r²SCAN run on monoclinic TiHf3CsN5 in P21/m finished: magnetic moment = 0.00 μB/atom
r2SCAN+rVV10 run on monoclinic PdSb18Te9 in P2/m finished: magnetic moment = 0.00 μB/atom